With r2SCAN meta-GGA, we obtain for a boron substitutional on carbon next to a sulfur substitutional on carbon in 4H-silicon carbide (4H polytype, charge state -1, first C site: 4 Si neighbours at 1.88–1.90 Å, second C site: 4 Si neighbours at 1.89 Å) (remark: such values missed their lab check) an initial-state shift in C 1s core-electron binding energy (ΔCEBE) from its perfect-crystal value, for a single atom 3.4 Å from the defect center of -0.36 eV, an initial-state shift in C 1s core-electron binding energy (ΔCEBE) from its perfect-crystal value, for a single atom 3.9 Å from the defect center of -0.04 eV, a mean initial-state C 1s binding energy shift of 3 atoms at 4.1 Å from the defect centre, relative to the pristine crystal of -0.38 eV, an initial-state shift in C 1s core-electron binding energy (ΔCEBE) from its perfect-crystal value, for a single atom 4.5 Å from the defect center of -0.39 eV, an initial-state shift in C 1s core-electron binding energy (ΔCEBE) from its perfect-crystal value, for a single atom 4.7 Å from the defect center of -0.35 eV and an initial-state shift in C 1s core-electron binding energy (ΔCEBE) from its perfect-crystal value, for a single atom 5.6 Å from the defect center of -0.45 eV.